Computed values

formula & space group & system & method & remark & surface energy σ [J m⁻²] \\
\hline
MnSe & Fm$\bar{3}$m & (001) face, 7.9 Å thick layer & MACE-MPA-0 (machine-learned potential) & not the ground state & 0.24 \\
AlN & - & (10$\bar{1}$0) face, 5.4 Å thick layer & DFT-PBE & doubtful: it includes the strain energy of another functional's geometry & 2.11 \\
VSe & P6$_{3}$/mmc & (11$\bar{2}$0) face, 7.3 Å thick layer & PET-OMat-S (machine-learned potential) & not the ground state & 0.69 \\
TiN & - & (001) face, 16.8 Å thick layer & DFT-r2SCAN & doubtful: it includes the strain energy of another functional's geometry & 1.44 \\
HfZrN & Cmmm & (100) face, 7.5 Å thick layer & DFT-PBEsol & - & 2.32 \\
Pt$_{3}$Ag$_{2}$ & C2/m & (001) face, 4.5 Å thick layer & DFT-r2SCAN & - & 1.38 \\
FeB-type TiB & - & (001) face, 9.0 Å thick layer & DFT (LDA) & - & 3.56 \\
BaHfO$_{2}$ & R3m & (11$\bar{2}$0) face, 7.3 Å thick layer & DFT-PBE & doubtful: it includes the strain energy of another functional's geometry & 0.00 \\
Ti$_{2}$V$_{2}$CN & C2/m & (100) face, 6.8 Å thick layer & MACE-MPA-0 (machine-learned potential) & - & 2.43 \\
CoWP & Pnma & (001) surface, 10.1 Å film & DFT-PBE & - & 2.40 \\
Cs4RhCuC4 & P-3m1 & (11-20) surface, 11.2 Å film & DFT-PBEsol & - & 0.25 \\
TiPtSi & Pnma & (001) face, 7.4 Å thick layer & PW91 & doubtful: it includes the strain energy of another functional's geometry & 2.31 \\
RuNiSi2 & P21 & (100) surface, 13.7 Å film & DFT-r2SCAN & - & 2.61 \\
CdZnSeTe & R3m & (11$\bar{2}$0) face, 8.6 Å thick layer & WC & doubtful: it includes the strain energy of another functional's geometry & 0.32 \\
ordered MgS$_{0.5}$Te$_{0.5}$ & Cm & (010) face, 10.8 Å thick layer & SevenNet-l3i5 (machine-learned potential) & - & 0.32 \\
PaC2 & I4/mmm & (001) surface, 15.2 Å film & r2SCAN+SOC & doubtful: it includes the strain energy of another functional's geometry & 1.71 \\
CsCl-type RuAl & - & (110) face, 12.6 Å thick layer & DFT-PBEsol & - & 2.58 \\
MgLiBi & F$\bar{4}$3m & (110) face, 9.3 Å thick layer & rSCAN & doubtful: it includes the strain energy of another functional's geometry & -0.16 \\
ZrSnS$_{4}$ & Imma & (110) face, 10.2 Å thick layer & DFT-PBE & - & 0.30 \\
SnGe4SeTe4 & R3m & (11-20) surface, 8.4 Å film & TPSS & doubtful: it includes the strain energy of another functional's geometry & 0.22 \\
α-AgGaO$_{2}$ & - & (11$\bar{2}$0) face, 9.0 Å thick layer & DFT (LDA) & doubtful: it includes the strain energy of another functional's geometry & 1.25 \\
TiCrH & Amm2 & (110) face, 5.0 Å thick layer & DFT-PBE & doubtful: it includes the strain energy of another functional's geometry & 1.86 \\
CdZn$_{2}$S$_{3}$ & I$\bar{4}$m2 & (100) face, 5.9 Å thick layer & DFT-PBE & - & 0.42 \\
In6Al & C2/m & (100) surface, 11.7 Å film & DFT-r2SCAN & - & 0.37 \\